Simulation summary

crystal	system	functional	remark	energy barrier of the proposed pathway from the adsorbed reactant [eV]	maximum energy along the proposed path relative to the separately adsorbed products [eV]	maximum energy along the proposed reaction path, relative to the gas-phase reactant [eV]
reaction N2O* → NO* + N* on Ir(111) precovered with 1.9 hfac per nm²	1.61 nm² cell, hfac: hexafluoroacetylacetonate	optB88-vdW//rev-vdW-DF2	the same calculation in rev-vdW-DF2 missed its lab check on clean surfaces' barriers; the barrier may be far too high, as the top wasn't joined to the reactant; no saddle, as the path falls straight to the products	0.29	1.45	-0.18